[DFT-r2SCAN] Be-Ti compound Be12Ti [I4/mmm], Hf dopant on a Ti site, 1 in 4: DOS within ~0.4 eV of EF = 0.184 states/eV per atom
[GFN1-xTB (tight binding)] Ti2Pt2S3Se5 [Pm], As dopant on a S site (site 3 of 3), 1 in 6: DOS within ~0.4 eV of EF = 1.148 states/eV per atom